{"formula": "Ta₃IrGa₅", "sg": "P6̄2m", "xc": "PET-OMat-S (machine-learned potential)", "shear modulus (Hill average) [GPa]": 33.67, "Young's modulus (Hill average) [GPa]": 94.22, "elastic constant C11 [GPa]": 184.1, "elastic constant C12 [GPa]": 157.4, "elastic constant C13 [GPa]": 120.2, "elastic constant C33 [GPa]": 239.4}
{"formula": "Na₃TeO₃F₃", "sg": "R3", "case": "at 3 GPa", "xc": "DFT-PBEsol", "lowest optical phonon at the zone centre (negative if imaginary) [cm⁻¹]": 131.6}